Computed values

compound, system, theory, remark, result
the reaction NH2* → NH* + H* on Al/Co-terminated CoAl(110), -, harmonic transition-state theory on r2SCAN+rVV10//rev-vdW-DF2, the same calculation in rev-vdW-DF2 missed its lab check on barriers; the slab's lower magnetic state isn't used, "log10 of the forward rate constant in s⁻¹ at 200 °C 9.2; log10 of the forward rate constant in s⁻¹ at 300 °C 9.9; log10 of the forward rate constant in s⁻¹ at 400 °C 10.4; 300 °C reverse rate constant per site at unit coverages, log10(k/s⁻¹) 2.9"
the reaction Ir(C2H4)2Cp(g) + 9 (CH3)2NNH2(g) → Ir(s) + 9 CH3NCH2(g) + 9 HCN(g) + 31/2 H2(g), -, CCSD(T) with measured sublimation enthalpies, -, ΔH_298K for the reaction 9.82 eV
pair of neutral Os and Au atoms in vacuum, lowest-energy spin-unrestricted solution found, scalar-relativistic Hartree-Fock, unlike r2SCAN's, excess of α over β electrons at an interatomic distance of 0.6 Å 3; excess of α over β electrons at an interatomic distance of 1.3 Å 3; excess of α over β electrons at an interatomic distance of 1.4 Å 3; excess of α over β electrons at an interatomic distance of 1.8 Å 5
gas-phase dissociation RuCpH(CO)⁻ → RuCpH⁻ + CO, -, ωB97M-V//ωB97X-D3(BJ), not checked against measurements; far from the other functionals; a ground state's spin is unsure, fragmentation energy at 0 K 2.81 eV
gas-phase reaction BH2Et → BH2 + Et, -, a collision-limit estimate on r2SCAN-D4//PBE0-D3(BJ), not checked against measurements, log10 of the upper limit to the high-pressure-limit rate constant (s⁻¹) at 200 °C -24.9; log10 of the upper limit to the high-pressure-limit rate constant (s⁻¹) at 300 °C -17.3; log10 of the upper limit to the high-pressure-limit rate constant (s⁻¹) at 400 °C -11.9
pair of neutral Zr and Mo atoms in vacuum, "lowest state found, E(AB) − E(A) − E(B)", scalar-relativistic r2SCAN, not checked against measurements, V(r = 0.3 Å) 10164.2 eV; V(r = 0.35 Å) 6865.2 eV; V(r = 0.4 Å) 4890.3 eV; V(r = 0.45 Å) 3446.9 eV; V(r = 0.5 Å) 2467.4 eV; V(r = 0.6 Å) 1373.0 eV
first intermediate on the aqueous Si–N cleavage pathway for H3PO4-assisted water attack on the silicon nitride cluster Si(NH2)3-NHSi(OH)3, "3 further explicit waters, etchant at 1 mol/L, associative path; at this point: adduct", ωB97M-V/SMD//B3LYP-D4, -, Si–N(leaving group) Wiberg bond index 0.77; central Si atomic charge (IAO) 1.73 e; leaving-nitrogen IAO charge -1.19 e; Si-O Wiberg bond order (new bond) 0.48
Ga2O3 with an amorphous structure, "Ga atom (neighbours O at 1.85, 1.86 and 1.87 Å; H at 1.93 Å; nearest metal Ga at 2.71 Å; 1.65 Å from the defect) at an O vacancy holding one H (charge 0; as H on metal; the missing O was bonded to 3 Ga; nearest metals Ga at 1.6 Å, Ga at 1.8 Å, Ga at 2.0 Å, Ga at 3.2 Å and Ga at 3.4 Å)", HSE06 on r2SCAN geometries, not checked against measurements; a learned potential made the glass; this method's Ga and In couplings were 30 to 70% too small in two measured radicals; the isotropic part lacks core polarization; this form is never the stable one in HSE06, a_iso for ⁶⁹Ga 1216 MHz; principal value of A(⁶⁹Ga) with the smallest magnitude 1170 MHz; intermediate-magnitude principal value of the ⁶⁹Ga hyperfine tensor 1173 MHz; ⁶⁹Ga hyperfine principal value (largest in magnitude) 1305 MHz